Formula; Space group; Case; Method; Remark; Result
corundum (Al2O3); -; Al-site Zn neighboring H at an interstitial site, net spin moment: 0 μB for charge 0, 1 μB for charge -1, metastable defect configuration for charge 0; DFT-r2SCAN; "one charge is never the lowest (negative U); one vibration describes it poorly; from an extrapolated curve; such values missed their lab check"; Huang–Rhys factor in charge state -1, starting from the geometry of charge state 0 62
α-quartz SiO2; -; Si-site Zr neighboring an O vacancy, net spin moment: 0 μB for charge +2, 1 μB for charge +1, metastable defect configuration for charge +2; DFT-HSE06; "one charge is never the lowest (negative U); one vibration describes it poorly; such values missed their lab check"; "Huang–Rhys factor in charge state +2, starting from the geometry of charge state +1 63; ħΩ (charge +2, +2/+1 configuration coordinate) 55 meV; Huang–Rhys factor in charge state +1, starting from the geometry of charge state +2 40; ħΩ (charge +1, +2/+1 configuration coordinate) 32 meV; PL FWHM (0 K, electron capture, initial charge +2) 0.49 eV"
GaAs (gallium arsenide); -; As-site Si neighboring an As vacancy, spin state with total moment 1 μB for defect charge +1 and 0 μB for defect charge 0; HISS; "one charge is never the lowest (negative U); one vibration describes it poorly; from an extrapolated curve; such values missed their lab check"; Huang–Rhys factor in charge state +1, starting from the geometry of charge state 0 83
4H-SiC; P63mc; Si-site Al neighboring F at an interstitial site, at a hexagonal (h) Si lattice site, total spin moment 0 μB in the 0 charge state and 1 μB in the -1 charge state, a metastable rather than ground state in the 0 charge state; DD-r2SCAN; "a lower electronic state was found; one charge is never the lowest (negative U); one vibration describes it poorly; from an extrapolated curve; such values missed their lab check"; Huang–Rhys factor in charge state -1, starting from the geometry of charge state 0 87